orthorhombic Li₂MgCdBiSb [Pmm2]; HSE06 hybrid DFT; longest distance from Bi to its first shell of neighbours 2.955 Å
monoclinic BiO₂ [C2/c], -2.4% uniaxial strain along [100]; r2SCAN meta-GGA; longest distance from Bi to its first shell of neighbours 2.312 Å; mean transverse strain 0.610 %